First-principles data

We ran r2SCAN ΔSCF on an added Nb atom (bonded to 5 O at 2.02 to 2.15 Å and 1 Mo at 3.13 Å; 2.1 Å into the amorphous Al2O3 from the electrode's outer plane) at Nb on Al's site (2.1 Å into the amorphous Al2O3 from the electrode's outer plane) in a stack of Mo(110)/a-Al2O3/Mo(110) stack with 6.2 extra O atoms per nm² (remark: atoms' shifts narrowly missed their lab check; one small model of the interface; the stack has a lower, rebuilt form; a final state screened by an electron from the metal, up to 1 eV under the poorly screened one; the oxide's binding energies are probably too high) and found that its ΔE_B(Nb 3d) relative to NbF5 vapor (solid referred to the Fermi level, vapor to the vacuum level) is -12.87 eV.